amorphous GeSe$_2$ network, reaction Ge-Se + H2 → Ge-H + H-Se of one molecule with one Ge-Se bond, pristine network before the molecule arrives, at one representative 2.36 Å bond from the attacked Ge in its GeSe4 unit to the leaving Se, which bridges 2 Ge at 102° by r²SCAN+rVV10 (remark: a learned potential made the glass) => Bader charge of the attacked Ge 0.96 e, Bader charge of the leaving Se -0.49 e
amorphous GeSe network, reaction Ge-Se + H2 → Ge-H + H-Se of one molecule with one Ge-Se bond, at one 2.4 Å bond picked as typical, with the attacked Ge bonded to 2 Se and 2 Ge, and the leaving Se to 2 Ge at an angle of 96° to the bond, at the transition state by r²SCAN+rVV10 (remark: a learned potential made the glass) => Bader charge of the attacked Ge 0.55 e, Bader charge of the leaving Se -0.48 e, Bader charge of the molecule's attacking H -0.28 e, Bader charge of the transferred H 0.15 e